formula & symmetry & system & method & energy relative to the P1 ordering with 50% unlike pairs [meV atom⁻¹] \\
\hline
triclinic Hg2MgZn3Se6 & P1 & P1 order with 43% unlike pairs & PET-MAD-S 1.6 (machine-learned potential) & -1.545 \\